Simulation summary

Task: estimate the r²SCAN+rVV10 result for the reaction Si-N + HBr → Si-Br + H-N of one molecule with one Si-N bond in SiOCN (amorphous, 11 at% H, model formula Si40O40N18C10H14) (at one 1.75 Å bond picked for a low transition state and for a low product, with the attacked Si bonded to 2 O and 2 N, and the leaving N to 3 Si at angles of 125° and 126° to the bond) (remark: barely checked against measurements; the glass is a bond-switching model; probably about 0.2 eV too low, to judge by coupled cluster on molecules; the highest of 2 saddles).
Answer: transition-state energy (relative to the free gas and the empty glass) 0.30 eV and activation barrier (from the molecule's lowest state beside the bond) 0.88 eV

Q: What does PBE0-D3(BJ) on r²SCAN+rVV10 geometries give for the reaction Si-H + CH3OH → Si-OCH3 + H2 of one molecule with one Si-H bond in amorphous hydrogenated silicon with 10 at.% hydrogen content (simulated as H12Si108) (at one 1.49 Å bond picked as typical, with the attacked Si bonded to 1 H and 3 Si, and the leaving H to 1 Si) (remark: barely checked against measurements; a learned potential made the glass; some cells of the glass have a lower form; probably about 0.2 eV too low, to judge by coupled cluster on molecules)?
A: The transition-state energy (relative to the free gas and the empty glass) is 1.71 eV.